First-principles data

1. H$_2$ on unpassivated, bare Cu(100), associative (non-dissociative) adsorption at 0.99 nm⁻²: r²SCAN+rVV10 shortest bond from adsorbate H to surface Cu 1.85 Å, largest change in H-H bond length on adsorption 0.041 Å